* non-crystalline Ga-Zn oxide of metal composition Ga:Zn = 2:1, Ga atom (bonded to 4 O; 3.05 Å from the defect) at an O vacancy holding two H (charge 0; as two H on metals; the missing O was bonded to 2 Ga and 1 Zn; nearest metals Ga at 1.7 Å, Zn at 1.8 Å, Ga at 2.1 Å, Ga at 3.0 Å and Ga at 3.3 Å): LAK on r2SCAN geometries (remark: such values missed their lab check; a learned potential made the glass) NQCC C_Q for Ga-71 -21.3 MHz
* non-crystalline Ga₂O₃, Ga atom (bonded to 4 O; 2.63 Å from the defect) at interstitial H (charge -1; as H on metal; nearest metals Ga at 1.5 Å, Ga at 2.6 Å, Ga at 2.6 Å, Ga at 2.7 Å and Ga at 3.4 Å): HSE06 on r2SCAN geometries (remark: such values missed their lab check; a learned potential made the glass; usually not the lowest form at this charge) NQCC C_Q for Ga-71 -18.2 MHz
* amorphous In-Ga oxide (In:Ga = 1:5), Ga atom (bonded to 4 O at 1.82 to 1.95 Å), defect-free, quenched sample 8: LAK on r2SCAN geometries (remark: such values missed their lab check; a learned potential made the glass; the sign means little, as η is near 1) NQCC C_Q for Ga-71 22.8 MHz
* non-crystalline Ga-Zn oxide of metal composition Ga:Zn = 1:1, Ga atom (bonded to 4 O; 2.82 Å from the defect) at an O vacancy holding one H (charge +1; as H on metal; the missing O was bonded to 2 Ga and 1 Zn; nearest metals Ga at 1.8 Å, Zn at 2.0 Å, Ga at 2.8 Å, Ga at 3.5 Å and Ga at 3.6 Å): DFT (r2SCAN) (remark: such values missed their lab check; a learned potential made the glass) NQCC C_Q for Ga-71 25.1 MHz, electric field gradient asymmetry parameter 0.41
* amorphous Ga-Zn oxide (Ga:Zn = 5:1), Ga atom (bonded to 5 O; 3.58 Å from the defect) at an O vacancy (charge 0; the missing O was bonded to 3 Ga; nearest metals Ga at 1.5 Å, Ga at 1.6 Å, Ga at 2.1 Å, Ga at 3.6 Å and Ga at 3.7 Å): DFT (r2SCAN) (remark: such values missed their lab check; a learned potential made the glass) NQCC C_Q for Ga-71 -22.0 MHz, electric field gradient asymmetry parameter 0.30
* a-In–Ga–Zn–O with cation ratio In:Ga:Zn = 1:4:1, Ga atom (bonded to 4 O; 3.39 Å from the defect) at an O vacancy (charge +2; the missing O was bonded to 1 In and 2 Ga; nearest metals Ga at 2.6 Å, In at 2.6 Å, Ga at 2.8 Å, Ga at 3.0 Å and Ga at 3.2 Å): LAK on r2SCAN geometries (remark: such values missed their lab check; a learned potential made the glass) NQCC C_Q for Ga-71 15.8 MHz
* non-crystalline In-Ga oxide of metal composition In:Ga = 1:2, Ga atom (bonded to 5 O; to 4 O without the defect; 2.67 Å from the defect) at interstitial H (charge +1; as a hydroxyl; nearest metals Ga at 2.2 Å, Ga at 2.4 Å, Ga at 2.7 Å, Ga at 2.7 Å and Ga at 2.8 Å): HSE06 on r2SCAN geometries (remark: such values missed their lab check; a learned potential made the glass; includes a lasting rearrangement of the glass) NQCC C_Q for Ga-71 26.1 MHz
* a-In–Ga–Zn–O with cation ratio In:Ga:Zn = 2:3:1, Ga atom (bonded to 5 O; 3.75 Å from the defect) at an O vacancy (charge 0; the missing O was bonded to 2 In, 1 Ga and 1 Zn; nearest metals Zn at 1.4 Å, In at 1.8 Å, In at 2.3 Å, Ga at 2.7 Å and Ga at 3.8 Å): DFT (r2SCAN) (remark: such values missed their lab check; a learned potential made the glass) NQCC C_Q for Ga-71 -12.3 MHz, electric field gradient asymmetry parameter 0.52